{"formula": "one vanadium atom on free-standing monolayer 1H-WSe2 with oxygen in place of one selenium of the upper face", "xc": "rev-vdW-DF2 on r2SCAN+rVV10 geometries", "remark": "not checked against measurements; the path crosses beside the opening; assumes that the spin changes freely; a lower state that displaces an atom of the sheet isn't counted", "permeation barrier across the sheet, referenced to the lowest-energy site [eV]": 1.56}
{"formula": "one Si atom on free-standing monolayer h-BN with a nearest-neighbour vacancy pair", "xc": "RPBE-D3(0) on r2SCAN+rVV10 geometries", "remark": "r2SCAN+rVV10 missed the one such barrier measured; only between two bound sites, not for getting free; leaving the opening costs more; partly strain, at r2SCAN+rVV10's lattice constant", "energy barrier for crossing the sheet from the most stable site [eV]": 0.66}
{"formula": "one Zr atom on a free-standing 1H-MoTe2 monolayer with a top-bottom Te vacancy pair at the closest possible separation", "xc": "r2SCAN+rVV10", "remark": "not checked against measurements; leaving the opening costs more; at its deepest site the atom has taken the place of one Mo, which it pushed off", "permeation barrier across the sheet, referenced to the lowest-energy site [eV]": 1.15}